Within DFT-r2SCAN, Ba3ScIn4 (P4/mmm) is found to have an In 5p PDOS per atom integrated over occupied states of 2.6 and an occupied In 5p band center relative to the Fermi level of -1.37 eV.
Within DFT-r2SCAN, Co8Ni3 (C2/m) is found to have a Co 3d PDOS per atom integrated over occupied states of 7.7, an occupied Co 3d band center relative to the Fermi level of -2.95 eV, a Ni 3d PDOS per atom integrated over occupied states of 8.8 and an occupied Ni 3d band center relative to the Fermi level of -2.34 eV.
ZrFe2SiC (Cmcm) was studied in DFT-r2SCAN, where its C 2p PDOS per atom integrated over occupied states equals 3.4 and its occupied C 2p band center relative to the Fermi level equals -4.27 eV.
struvite-type KMgAsO4·6H2O was studied in r2SCAN+rVV10, where its As 4p PDOS per atom integrated over occupied states equals 1.2, its occupied As 4p band centre relative to the VBM equals -3.61 eV, its O 2p PDOS per atom integrated over occupied states equals 5.1 and its occupied O 2p band centre relative to the VBM equals -2.76 eV.
Within DFT-r2SCAN, TiRu3Ga2 (P4/mmm) is found to have a Ga 4p PDOS per atom integrated over occupied states of 2.1 and an occupied Ga 4p band center relative to the Fermi level of -3.78 eV.
Within DFT-r2SCAN, VCrMnIr (F-43m) is found to have a V 3d PDOS per atom integrated over occupied states of 3.9, an occupied V 3d band center relative to the Fermi level of -2.50 eV, a Cr 3d PDOS per atom integrated over occupied states of 5.1, an occupied Cr 3d band center relative to the Fermi level of -2.58 eV, a Mn 3d PDOS per atom integrated over occupied states of 5.5 and an occupied Mn 3d band center relative to the Fermi level of -3.34 eV.
Y4Co3Ge8 (Pmm2) was studied in DFT-r2SCAN, where its Ge 4p PDOS per atom integrated over occupied states equals 2.9 and its occupied Ge 4p band center relative to the Fermi level equals -3.30 eV.
Within DFT-r2SCAN, LiBiPt2O4 (P4/nmm) is found to have an O 2p PDOS per atom integrated over occupied states of 5.0 and an occupied O 2p band centre relative to the VBM of -4.97 eV.